DFT results

| compound | symmetry | case | method | remark | result |
|---|---|---|---|---|---|
| ZnHf4S8 | F-43m | - | r2SCAN+rVV10 | - | width of the hyperbolic range of photon energy 0.00 eV; chroma C* 15; lightness L* 52; redness a* -2; yellowness b* -15; least plasma energy over polarisations 3.28 eV |
| K2GaAlSe4 | C2/c | - | r²SCAN | - | theoretical band gap 2.63 eV |
| CdCu2S4Si | No. 121 | (0 0 1) surface | r²SCAN | - | ionization energy 5.11 eV |
| O12Sr4Ta3Ti | No. 229 | - | r2SCANh | - | net moment 0.00 μB/atom |
| C5Ga2Mg2N10 | No. 2 | - | DD-r2SCANH with spin-orbit coupling | - | excess of the least direct gap over the band gap by DD-r2SCANH 0.03 eV |
| C4MoTi3 | No. 139 | - | r²SCAN | - | shear modulus 216 GPa; Young's modulus 519 GPa |
| Dy2O6TiZn | No. 6 | - | HSE | 4f levels left out | theoretical band gap 4.95 eV |
| MoNb2O8 | No. 4 | - | r2SCAN+rVV10 | - | energy of formation -2.62 eV/atom |
| O12Rb2Sb2UW | No. 12 | - | HSE | - | theoretical least direct gap 3.54 eV |
| NaPrSnS3 | P3m1 | (01-13) surface | r2SCAN+rVV10 | - | surface energy 0.48 J/m2 |
| BaCaMgN4W | No. 14 | - | DD-r2SCANH with spin-orbit coupling | - | excess of the least direct gap over the band gap by DD-r2SCANH 0.08 eV |
| Co3Cu4GaO8 | No. 166 | - | r2SCAN+U | - | bulk modulus 193 GPa |